Task: estimate the DFT-r2SCAN result for YLuZn17 (R3m).
Answer: density 7.825 g/cm³, mean distance to the nearest neighbour 2.589 Å, lattice constant a 8.842 Å, lattice constant c 12.93 Å, mean distance from Y to its 19 nearest neighbours 3.234 Å and mean distance from Lu to its 19 nearest neighbours 3.229 Å

Task: estimate the DFT-PBEsol result for ZnGeHf2O6 (R3).
Answer: density 8.156 g/cm³, mean distance to the nearest neighbour 2.056 Å, lattice constant a 5.419 Å and mean distance from Hf to its 6 nearest neighbours 2.081 Å

Task: estimate the PBE+D3(BJ) result for Sb8Se3S9 (Pm).
Answer: density 5.161 g/cm³, mean distance to the nearest neighbour 2.567 Å, lattice constant a 10.97 Å, lattice constant b 3.875 Å, lattice constant c 11.35 Å and β of the conventional cell 90.25 °

Task: estimate the DFT-PBEsol result for Fe3Co4Ni (Amm2).
Answer: density 8.969 g/cm³, mean distance to the nearest neighbour 2.435 Å, lattice constant a 4.078 Å, lattice constant b 4.901 Å, lattice constant c 8.558 Å and mean distance from Co to its 12 nearest neighbours 2.471 Å

Q: What does DFT-PBEsol give for ScHfZr2N (Cmc21)?
A: The density is 7.573 g/cm³, the mean distance to the nearest neighbour is 2.356 Å, the lattice constant a is 3.195 Å, the lattice constant b is 12.11 Å, the lattice constant c is 9.522 Å and the mean distance from Zr to its 2 nearest neighbours is 2.296 Å.

Task: estimate the DFT-PBEsol result for Ag2Ga2Se3S (C2).
Answer: density 5.522 g/cm³, mean distance to the nearest neighbour 2.400 Å, lattice constant a 12.38 Å, lattice constant b 5.918 Å, lattice constant c 5.800 Å and β of the conventional cell 117.9 °

Q: What does DFT-PBEsol give for MgCdO2 (P-4m2)?
A: The density is 5.051 g/cm³, the mean distance to the nearest neighbour is 2.037 Å, the mean distance from Cd to its 4 nearest neighbours is 2.181 Å and the mean distance from Mg to its 4 nearest neighbours is 1.989 Å.

Task: estimate the DFT-PBE result for Sn3GeHfSiN8 (Pm).
Answer: density 5.847 g/cm³, mean distance to the nearest neighbour 1.912 Å, lattice constant a 8.531 Å, lattice constant b 3.296 Å, lattice constant c 8.596 Å and β of the conventional cell 118.6 °

Q: What does DFT-PBEsol give for SnGeSi2O8 (P-1)?
A: The density is 5.628 g/cm³, the mean distance to the nearest neighbour is 1.810 Å, the lattice constant a is 4.426 Å, the lattice constant b is 5.207 Å, the lattice constant c is 5.208 Å and the mean distance from Ge to its 6 nearest neighbours is 1.905 Å.

Q: What does DFT-PBEsol give for Nb3SbO10 (Cm)?
A: The density is 4.715 g/cm³, the mean distance to the nearest neighbour is 1.905 Å, the lattice constant a is 10.15 Å, the lattice constant b is 3.819 Å, the lattice constant c is 10.19 Å and the β of the conventional cell is 91.14 °.

Q: What does DFT-PBEsol give for TaNb3Cr8 (P3m1)?
A: The density is 8.965 g/cm³, the mean distance to the nearest neighbour is 2.538 Å, the lattice constant a is 4.843 Å, the lattice constant c is 7.986 Å, the mean distance from Ta to its 16 nearest neighbours is 2.877 Å and the mean distance from Nb to its 16 nearest neighbours is 2.878 Å.

Q: What does DFT-PBEsol give for Cd2Hg6SeSTe6 (R3m)?
A: The density is 7.345 g/cm³, the mean distance to the nearest neighbour is 2.697 Å, the lattice constant a is 9.018 Å, the lattice constant c is 22.20 Å, the mean distance from Se to its 4 nearest neighbours is 2.688 Å and the mean distance from S to its 4 nearest neighbours is 2.605 Å.

Q: What does DFT-PBEsol give for Fe2Co2Ni3Pt (I4mm)?
A: The density is 11.07 g/cm³, the mean distance to the nearest neighbour is 2.485 Å, the lattice constant a is 3.544 Å, the lattice constant c is 14.35 Å, the mean distance from Ni to its 12 nearest neighbours is 2.525 Å and the mean distance from Pt to its 12 nearest neighbours is 2.538 Å.

Q: What does DFT-PBE give for L12 AgAu3 (Pm-3m)?
A: The density is 16.09 g/cm³, the mean distance to the nearest neighbour is 2.943 Å, the lattice constant a is 4.163 Å, the mean distance from Au to its 12 nearest neighbours is 2.943 Å and the mean distance from Ag to its 12 nearest neighbours is 2.943 Å.

Q: What does DFT-PBEsol give for Ti2TaNbNi4Al8 (Fmm2)?
A: The density is 5.978 g/cm³, the mean distance to the nearest neighbour is 2.545 Å, the lattice constant a is 5.743 Å, the lattice constant b is 8.739 Å, the lattice constant c is 18.16 Å and the mean distance from Ta to its 14 nearest neighbours is 2.805 Å.

Task: estimate the DFT-PBEsol result for LiMgZnMn3O8 (R3m).
Answer: density 4.723 g/cm³, mean distance to the nearest neighbour 1.916 Å, lattice constant a 5.721 Å, lattice constant c 14.49 Å, mean distance from Mg to its 4 nearest neighbours 2.028 Å and mean distance from Zn to its 4 nearest neighbours 1.951 Å

Q: What does DFT-r2SCAN give for SnSi3 (Fmm2)?
A: The density is 3.408 g/cm³, the mean distance to the nearest neighbour is 2.420 Å, the lattice constant a is 4.026 Å, the lattice constant b is 9.647 Å, the lattice constant c is 10.18 Å and the mean distance from Si to its 4 nearest neighbours is 2.450 Å.

Q: What does DFT-PBE give for Bi2ZnS4 (I-42d)?
A: The density is 5.470 g/cm³, the mean distance to the nearest neighbour is 2.495 Å, the lattice constant a is 9.449 Å, the lattice constant c is 8.318 Å and the mean distance from Zn to its 4 nearest neighbours is 2.387 Å.

Q: What does DFT-PBEsol give for SiGe7 (P-43m)?
A: The density is 4.967 g/cm³, the mean distance to the nearest neighbour is 2.428 Å, the lattice constant a is 5.640 Å, the mean distance from Si to its 4 nearest neighbours is 2.413 Å and the mean distance from Ge to its 4 nearest neighbours is 2.446 Å.

Task: estimate the DFT-r2SCAN result for CoPd3Si8 (Pmmm).
Answer: density 5.590 g/cm³, mean distance to the nearest neighbour 2.378 Å, lattice constant a 3.898 Å, lattice constant b 5.805 Å, lattice constant c 7.915 Å and mean distance from Pd to its 8 nearest neighbours 2.485 Å

Q: What does DFT-PBEsol give for Sn3Ge3P5N3 (P-6)?
A: The density is 4.672 g/cm³, the mean distance to the nearest neighbour is 2.148 Å, the lattice constant a is 9.671 Å, the lattice constant c is 3.383 Å, the mean distance from N to its 3 nearest neighbours is 2.014 Å and the mean distance from P to its 3 nearest neighbours is 2.434 Å.

Q: What does DFT-PBEsol give for BaSrC4N4S4 (C2)?
A: The density is 2.736 g/cm³, the mean distance to the nearest neighbour is 1.530 Å, the lattice constant a is 10.21 Å, the lattice constant b is 6.607 Å, the lattice constant c is 8.228 Å and the β of the conventional cell is 90.18 °.

Q: What does DFT-PBE give for Sc2TiN3 (Immm)?
A: The density is 4.621 g/cm³, the mean distance to the nearest neighbour is 2.180 Å, the lattice constant a is 3.115 Å, the lattice constant b is 4.422 Å, the lattice constant c is 9.383 Å and the mean distance from Ti to its 6 nearest neighbours is 2.172 Å.

Task: estimate the DFT-PBE result for zinc-blende GeC (F-43m).
Answer: density 5.756 g/cm³, mean distance to the nearest neighbour 1.994 Å, mean distance from C to its 4 nearest neighbours 1.994 Å and mean distance from Ge to its 4 nearest neighbours 1.994 Å

Experimentally, TiO2 (orthorhombic) has a density of 4170 kg/m³, or 4.17 g/cm³ (293 K).
Task: estimate the DFT-PBE result for TiO2 (P3221).
Answer: density 2.208 g/cm³, mean distance to the nearest neighbour 1.817 Å, lattice constant a 5.742 Å, lattice constant c 6.310 Å and mean distance from Ti to its 4 nearest neighbours 1.817 Å

Q: What does PBE+D3(BJ) give for Bi2InSbTeSe5 (Cm)?
A: The density is 6.921 g/cm³, the mean distance to the nearest neighbour is 2.815 Å, the lattice constant a is 19.31 Å, the lattice constant b is 4.120 Å, the lattice constant c is 7.143 Å and the β of the conventional cell is 96.47 °.

Q: What does DFT-PBE give for Na3LiBr3Cl (R3m)?
A: The density is 2.288 g/cm³, the mean distance to the nearest neighbour is 2.600 Å, the lattice constant a is 9.017 Å, the lattice constant c is 10.86 Å, the mean distance from Br to its 4 nearest neighbours is 2.785 Å and the mean distance from Cl to its 4 nearest neighbours is 2.650 Å.

Task: estimate the DFT-PBEsol result for Ba2SiGeO6 (P21).
Answer: density 4.796 g/cm³, mean distance to the nearest neighbour 1.861 Å, lattice constant a 4.573 Å, lattice constant b 12.65 Å, lattice constant c 5.643 Å and β of the conventional cell 90.17 °

Task: estimate the DFT-PBE result for TaIn3 (Fm-3m).
Answer: density 9.484 g/cm³, mean distance to the nearest neighbour 3.103 Å, lattice constant a 7.166 Å, mean distance from Ta to its 8 nearest neighbours 3.103 Å and mean distance from In to its 8 nearest neighbours 3.103 Å

Q: What does DFT-r2SCAN give for YSc2Al3N6 (P2/m)?
A: The density is 4.336 g/cm³, the mean distance to the nearest neighbour is 2.048 Å, the lattice constant a is 5.517 Å, the lattice constant b is 3.093 Å, the lattice constant c is 7.717 Å and the β of the conventional cell is 90.97 °.

Task: estimate the rVV10 result for Pt4O4Se3S (P3m1).
Answer: density 9.896 g/cm³, mean distance to the nearest neighbour 2.293 Å, lattice constant a 6.978 Å, lattice constant c 4.430 Å, mean distance from Se to its 3 nearest neighbours 2.439 Å and mean distance from S to its 3 nearest neighbours 2.309 Å

Q: What does DFT-PBE give for Ta5NbC2N4 (Imm2)?
A: The density is 12.66 g/cm³, the mean distance to the nearest neighbour is 2.104 Å, the lattice constant a is 5.869 Å, the lattice constant b is 9.228 Å, the lattice constant c is 5.221 Å and the mean distance from Ta to its 3 nearest neighbours is 2.163 Å.